formula  system  functional  remark  result
Co substitution for Al at the coincidence-lattice interface between Al3Sc(111) and O-terminated α-quartz SiO2(0001)  solute replacing the most open Al atom, one per 0.87 nm², 3:4 surface-cell coincidence, 30° rotation, strain on SiO2 1.7% and 1.7%  DFT-r2SCAN  not checked against measurements; an idealized interface, with no sites tried inside the SiO2; the partner has distorted; a lower structure may exist  segregation energy from substitutional solution in the Al3Sc bulk (negative when the solute is bound) 0.42 eV
the gas-phase dissociative electron attachment e⁻ + InCl2(NiPr2) → InCl(NiPr2)⁻ + Cl  -  r2SCAN-D4//ωB97X-D3(BJ)  not checked against measurements  thermochemical threshold at 0 K 1.28 eV
amorphous mixed oxide of indium, gallium and zinc in the atomic proportions 2:1:3  O atom (neighbours Zn at 1.94 Å (which has 3 O), Zn at 2.02 Å (4 O), Zn at 2.16 Å (5 O), In at 2.24 Å (6 O); 2.77 Å from the defect) at interstitial H (charge 0; as H on metal; nearest metals Zn at 1.7 Å, Zn at 1.7 Å, Zn at 2.6 Å, Zn at 2.8 Å and Zn at 3.1 Å)  DFT-r2SCAN  a learned potential made the glass; this form is never the stable one in HSE06  isotropic component of the ¹⁷O hyperfine tensor -14.8 MHz; smallest-magnitude principal value of the ¹⁷O hyperfine tensor 6.2 MHz; principal ¹⁷O hyperfine coupling constant of intermediate magnitude 6.6 MHz; largest-magnitude ¹⁷O A-tensor principal component -57.3 MHz
amorphous mixed oxide of indium, gallium and zinc in the atomic proportions 1:3:2  O atom (bonded to 1 In, 1 Ga and 2 Zn; 3.70 Å from the defect) at interstitial H (charge -1; as a hydroxyl; nearest metals Zn at 2.5 Å, In at 2.7 Å, Ga at 2.8 Å, In at 2.8 Å and In at 3.0 Å)  HSE06 on r2SCAN geometries  such values missed their lab check; a learned potential made the glass; metals trap two of the electrons, and in HSE06 such forms are almost never as stable as charge +1; includes a lasting rearrangement of the glass  ¹⁷O NMR quadrupolar coupling parameter C_Q -3.45 MHz
reaction of adsorbed NH2 with adsorbed O to form adsorbed NH and adsorbed OH on the Si-terminated (110) facet of Mo3Si  -  harmonic transition-state theory on RPBE//rev-vdW-DF2  a lower minimum lies just before the saddle  lg(kf/s⁻¹) at 200 °C, site-normalised, unit coverages 6.6; lg(kf/s⁻¹) at 300 °C, site-normalised, unit coverages 7.7; lg(kf/s⁻¹) at 400 °C, site-normalised, unit coverages 8.6
β-NiAl  W substituting for Al (W_Al)  RPBE  not checked against measurements  relaxation volume 4.7 Å³; strain derivative of the formation energy under tensile biaxial strain in the (001) plane -30 meV/%; formation energy change per unit tensile strain under [100] uniaxial stress -9 meV/%
unpassivated, adsorbate-free Si(001) surface, 2×1  reaction H2O(g) → OH* + H* (dissociative adsorption; OH goes to the Si atom and H to the Ge atom) at neighbouring atoms of two dimers in one row (bare Si and bare Ge), surface supercell of 2.36 nm²  transition-state theory on r2SCAN+rVV10  this method missed its lab check on barriers; the adsorbed state is at another site; the path was followed in a higher electronic state  common logarithm of the rate constant in s⁻¹ for the adsorbed reactant to cross the barrier at 400 °C 9.6; common logarithm of the rate constant in s⁻¹ for the adsorbed reactant to cross the barrier at 600 °C 10.2; common logarithm of the rate constant in s⁻¹ for the adsorbed reactant to cross the barrier at 800 °C 10.6; common logarithm of the rate constant in s⁻¹ for the adsorbed reactant to cross the barrier at 1000 °C 10.9
pristine W(110)  reaction AlEt3 → C6H14Al* + H* (by C-H scission; AlEt3 = triethylaluminium), supercell area of 1.13 nm²  RPBE//r2SCAN+rVV10  r2SCAN+rVV10 missed its lab check on barriers; a lower path may exist  ETS relative to the separated reactants 0.00 eV
pristine Ru(0001)  reaction Ru(EtCp)2 → C14H17Ru* + H* (by C-H scission; Ru(EtCp)2 = bis(ethylcyclopentadienyl)ruthenium) at a full inhibitor layer of 1,3-dimethylimidazol-2-ylidene (bound by IMe → C5H7N2* + ½ H2; 3.8 per nm²), less one molecule per cell,, supercell area of 1.57 nm²  r2SCAN+rVV10  -  reacting C–H bond distance at the saddle point 1.49 angstrom; reacting H–Ru bond distance at the saddle point 1.69 angstrom; reacting C–Ru bond distance at the saddle point 2.20 angstrom
CHCHO* fragmentation step giving HCO* + CH* on an Ir(111) slab  -  r2SCAN+rVV10//rev-vdW-DF2  not checked against measurements  ΔrE for separately adsorbed species -0.50 eV
isolated neutral I–Au atom pair  lowest state found, E(AB) − E(A) − E(B)  scalar-relativistic LDA  not checked against measurements  two-body interaction energy at 0.9 Å separation 543.2 eV; two-body interaction energy at 1 Å separation 342.3 eV; two-body interaction energy at 1.1 Å separation 216.1 eV; two-body interaction energy at 1.2 Å separation 136.7 eV; two-body interaction energy at 1.3 Å separation 86.43 eV; two-body interaction energy at 1.4 Å separation 54.38 eV
amorphous mixed oxide of indium, gallium and zinc in the atomic proportions 2:2:1  O atom (bonded to 2 In and 1 Zn at 1.91 to 2.09 Å), melt-quench model no. 4, without defects  r2SCAN with semicore states  such values missed their lab check; a learned potential made the glass  ¹⁷O NMR quadrupolar coupling parameter C_Q 5.87 MHz
an intermediate of the gas-phase ligand exchange Ir(MeCp)(cod) + AlH3 → IrH(cod) + AlH2(MeCp)  singlet, with both the old and the new bonds; cod: 1,5-cyclooctadiene  PW6B95-D3(BJ)//ωB97X-D3(BJ)  not checked against measurements  relative enthalpy ΔH at 298 K (isolated reactants taken as zero) -64.5 kJ/mol
hydrogenated amorphous silicon carbonitride (SiCN:H) with 39% H (modelled as Si36N22C28H54)  reaction Si-H + CH3OH → Si-OCH3 + H2 of one molecule with one Si-H bond, at one 1.49 Å bond picked for a low product, with the attacked Si bonded to 1 H, 1 N and 2 C, and the leaving H to 1 Si, at the transition state  r2SCAN+rVV10  the glass is a bond-switching model  imaginary frequency (rest of the glass fixed) 598 cm-1; Si···H separation of the attacked centre and the leaving atom 1.70 angstrom; distance from the molecule-derived O to the attacked Si site 1.95 angstrom; O–H distance (O from the molecule, H the transferred atom) 1.07 angstrom; leaving-H to transferred-H distance 1.23 angstrom
an isolated pair of neutral Si and Os atoms  lowest electronic state found, head-on collision, by centre-of-mass energy  scalar-relativistic CCSD(T)  not checked against measurements; lacks spin-orbit coupling, which matters here  apsis of the collision at 1 eV 1.666 angstrom; apsis of the collision at 3 eV 1.613 angstrom; apsis of the collision at 10 eV 1.479 angstrom; apsis of the collision at 30 eV 1.286 angstrom; apsis of the collision at 100 eV 1.032 angstrom; apsis of the collision at 300 eV 0.802 angstrom
N(CH3)2 adsorbed on Si-terminated HfSi(210) (axes b < c < a)  -  rev-vdW-DF2  -  Bader charge on the adsorbate (net) -0.49 e; adsorption-induced work function change at a coverage of one adsorbate per 1.07 nm² -0.21 eV; top harmonic vibrational frequency of the adsorbed species 2992 cm-1